Calculated properties

- SiH2Cl2/β-Ga2O3(010) (clean surface), undissociated, 0.73 molecules/nm²: ωB97M-V//r2SCAN+rVV10 (remark: not checked against measurements; the surface is metastable, as it has a lower form; at best metastable, as a reacted form is lower in r2SCAN+rVV10) adsorption energy (negative if bound) -2.17 eV